Formula & Space group & Case & Functional & Remark & Computed bandgap energy [eV] & expt. \\
\hline
Al3GaN3P & Cm & - & PBEsol & - & 0.24 & - \\
MnP-type molybdenum monoarsenide & - & -0.75% uniaxial strain along [010] & r2SCAN & - & 0.00 & - \\
Xe & Fm-3m & at 4.5 GPa & HSE06+D3 & - & 7.45 & Xe (solid, Fm-3m) at ambient pressure: band gap = 9.3 eV (55 K) \\
Hf2FeIr3 & Cmmm & +1.5% uniaxial strain along [001] & HSE06 & - & 0.00 & - \\
HgIn4P4Te & R3m & - & HSEsol & - & 0.23 & - \\
CuPdNi2Al2 & Amm2 & - & LDA & - & 0.00 & - \\
C6H10S2 & P21/c & -1.5% biaxial strain in the (001) plane & HSE06+D3 & - & 4.65 & - \\
ordered Mg0.2Hg0.8S & P3m1 & -3% uniaxial strain along [1-100], other dimensions held & r2SCAN & doubtful: the gap is so narrow that the bands may be crossed or inverted & 0.10 & - \\
Ca2Zn4AlGa3 & C222 & on the lattice of Ca2Zn4AlSn3 & optB86b-vdW & - & 0.00 & - \\
NbMoO5 & P4/nmm & - & SCAN & doubtful: a missing or small moment may come from starting with too little spin, or none & 0.00 & - \\
Cs2PdS2 & Cmc21 & - & HSE06 & - & 2.23 & - \\
iridium monoboride (IrB) & P-6m2 & - & SCAN & - & 0.00 & - \\